Mg3NiO4 (Pm-3m), -1.5% uniaxial strain along [110] | HSE06 | magnetization M: 0.00 Bohr magnetons per atom
MnCs2F2Cl4 (#139) | r²SCAN+rVV10 | magnetization M: 0.33 Bohr magnetons per atom
PtCo3N (#221), -2% (001) biaxial strain | vdW-DF-cx | magnetization M: 0.97 Bohr magnetons per atom
AlNiPt2Co2 (#99) | OFR2 | magnetization M: 0.53 Bohr magnetons per atom
Mn3ZnTe4 (#160) | optPBE-vdW (remark: not the ground state) | magnetization M: 1.86 Bohr magnetons per atom
GaNi2Mg (#123), using the MgPd2Ga cell parameters | PBEsol | magnetization M: 0.00 Bohr magnetons per atom
AgCo2Zr2 (#71), +0.75% (001) biaxial strain | AM05 | magnetization M: 0.10 Bohr magnetons per atom
Au4Cr (#12), biaxially strained by +4.5% in the (001) plane, cell otherwise fixed | HSE06 | magnetization M: 0.00 Bohr magnetons per atom